Within PET-OMAD-S (machine-learned potential), GaZr3 [P63/mmc] is found to have a lowest zone-center optical phonon frequency (negative if imaginary) of 81.19 1/cm.

GeC [P42/mnm] was studied in r²SCAN+D3(BJ), where its static k value equals 10.

Within TASK, HfY2MgO6 [R-3] is found to have a m_h* (harmonic average over directions) of 1.163 m_e.

Within SCAN+rVV10, TlY2RbSe4 [P-6m2] is found to have a formation energy of -1.8 eV atom⁻¹.